Computed values

Task: estimate the DFT (r2SCAN) result for the (311) surface of Sc2V2O7 (scandium vanadium oxide) [Fd-3m, #227].
Answer: surface energy γ 1.03 J m⁻²

Task: estimate the r²SCAN+rVV10 result for the (001) surface of MgZn2Cl6 (magnesium zinc chloride) [Pmmn, #59].
Answer: surface energy γ 0.10 J m⁻²

Q: What does r²SCAN+rVV10 give for the (010) surface of Y4PoTe5 [Fdd2]?
A: The surface energy γ is 0.52 J m⁻².

Task: estimate the DFT (r2SCAN) result for the (110) surface of La2NS [I4/mcm, #140].
Answer: surface energy γ 0.12 J m⁻²

Task: estimate the DFT (r2SCAN) result for the (110) surface of CoCuBeSi (cobalt copper beryllium silicide) [F-43m, #216].
Answer: surface energy γ 1.50 J m⁻²

Q: What does DFT (r2SCAN) give for the (001) surface of Al5LiSb4Te2 [C2, #5]?
A: The surface energy γ is 0.58 J m⁻².

Q: What does DFT (r2SCAN) give for the (20-21) surface of Ta5CN4 [P-6m2]?
A: The surface energy γ is 3.03 J m⁻².

Task: estimate the DFT (r2SCAN) result for the (110) surface of Hf3B4O12 [I-43d, #220].
Answer: surface energy γ 0.75 J m⁻²

Q: What does DFT (r2SCAN) give for the (100) surface of La3InO6 (lanthanum indium oxide) [P21/c, #14]?
A: The surface energy γ is 0.99 J m⁻².

Q: What does DFT (r2SCAN) give for the (01-12) surface of Li2PtAl2 intermetallic [P-3m1, #164]?
A: The surface energy γ is 0.40 J m⁻².

Task: estimate the DFT (r2SCAN) result for the (0001) surface of InAl3O6 (indium aluminum oxide) [R3, #146].
Answer: surface energy γ 1.55 J m⁻²

Q: What does DFT (r2SCAN) give for the (11-22) surface of Ra3GaN3 [P63/m]?
A: The surface energy γ is 0.47 J m⁻².

Q: What does DFT (r2SCAN) give for the (101) surface of NbV2O6 (niobium vanadium oxide) [Pmn21, #31]?
A: The surface energy γ is 1.08 J m⁻².

Q: What does DFT (r2SCAN) give for the (023) surface of La4Cu2Te3 (lanthanum copper telluride) [Cmc21, #36]?
A: The surface energy γ is 0.79 J m⁻².

Q: What does r²SCAN+rVV10 give for the (01-12) surface of Y2Mg2NiCuBi4 [R3m] (no spin)?
A: The surface energy γ is 0.96 J m⁻².

Task: estimate the DFT (r2SCAN) result for the (001) surface of Ba2YF7 (barium yttrium fluoride) [C2/c, #15].
Answer: surface energy γ 0.53 J m⁻²

Task: estimate the DFT (r2SCAN) result for the (011) surface of ScTaC (scandium tantalum carbide) [Imma, #74].
Answer: surface energy γ 2.25 J m⁻²

Q: What does DFT (r2SCAN) give for the (110) surface of MgCuZn intermetallic [Imma, #74]?
A: The surface energy γ is 1.37 J m⁻².

Q: What does r²SCAN+U+rVV10 give for the (010) surface of CuMgO2 (copper magnesium oxide) [Cmme, #67]?
A: The surface energy γ is 1.36 J m⁻².

Q: What does DFT (r2SCAN) give for the (101) surface of ScB2 [I41/amd]?
A: The surface energy γ is 2.68 J m⁻².

Task: estimate the DFT (r2SCAN) result for the (01-12) surface of N6H24Tl3Mg8RuF27 [R-3, #148] (remark: perhaps lowered by a distortion).
Answer: surface energy γ 0.80 J m⁻²

Q: What does DFT (r2SCAN) give for the (12-32) surface of BaMo6O12 (barium molybdenum oxide) [R-3, #148] (remark: may be polar)?
A: The surface energy γ is 1.16 J m⁻².

Q: What does r²SCAN+rVV10 give for the (001) surface of Sn15Cd8TcMg8As32 [P-4, #81]?
A: The surface energy γ is 0.84 J m⁻².

Task: estimate the DFT (r2SCAN) result for the (201) surface of GdAg4Ir3(SO4)8 [C2/m] (remark: may be polar).
Answer: surface energy γ 0.44 J m⁻²